Simulation summary

Si0.28125Ge0.71875/Si0.40625Ge0.59375 on Si0.5Ge0.5(001)
functional: HSE06 with spin–orbit coupling
band offset CBM(Si<sub>0.40625</sub>Ge<sub>0.59375</sub>) − CBM(Si<sub>0.28125</sub>Ge<sub>0.71875</sub>): -0.0458 eV
band offset VBM(Si<sub>0.28125</sub>Ge<sub>0.71875</sub>) − VBM(Si<sub>0.40625</sub>Ge<sub>0.59375</sub>): 0.131 eV
theoretical energy gap of Si<sub>0.28125</sub>Ge<sub>0.71875</sub>: 0.870 eV
theoretical energy gap of Si<sub>0.40625</sub>Ge<sub>0.59375</sub>: 0.955 eV

Pnma Pd3B(010) on P-421m AgYTe2(100)
functional: r2SCAN+rVV10
remark: this method failed a lab check: work of separation
W<sub>sep</sub>: 1.53 J m-2

Zr/SiGe(001) Schottky contact
functional: r2SCAN
γ<sub>int</sub>: -2.12 J m-2

monoclinic CaGaGeN<sub>3</sub> [No. 9]
functional: DD-RSH-CAM with spin-orbit coupling
theoretical bandgap energy: 4.4 eV

Fe8Co5B2 [I41/amd]
functional: r2SCAN
magnetization M: 2.1 μB/atom

Pb/AlGaAs<sub>2</sub>(001) Schottky contact
functional: r2SCAN with HSE06 band edges
remark: this method failed a lab check: a barrier's change between two contacts on one III–V crystal; this method failed a lab check: a barrier's change between two nitrides or other such compounds on Si or Ge
barrier height Φ<sub>Bn</sub>: 1.31 eV
barrier height Φ<sub>Bp</sub>: 0.432 eV

film of GaAs(111)B on TlInSe<sub>2</sub>(100)
functional: r2SCAN+rVV10
W<sub>sep</sub>: 0.682 J m-2
shortest film–substrate distance: 2.36 angstrom
interface dipole potential: -0.0640 eV

Na on BAs(110)
functional: r2SCAN
γ<sub>int</sub>: -0.144 J m-2